At the PBEsol ΔSCF on r2SCAN+rVV10 geometries level, a surface Hf atom (bonded to 6 O, and to O of the adsorbate; 1.8 Å below the adsorbate-free surface's top heavy atom) beside intact adsorbed HCOOH on hydroxylated monoclinic HfO2(-111), with 2.3 terminal OH and 2.3 bridging OH per nm² (coverage 0.76 per nm²) (remark: its lab check passed, but had no case like this; at best metastable, as a reacted form is lower; less sure for a transition metal in a compound) shows a ΔBE(Hf 4f7/2) vs. the substrate peak of 0.22 eV.